Formula; Space group; System; Theory; Mean density of states in a window of roughly ±0.4 eV centred on EF [states/eV per atom]
Br4F2Rb2Ta; C2/m; tellurium on the bromine site (Te_Br) (site 2 of 2), 1 in every 16 substituted; hybrid DFT (HSE06); 0.235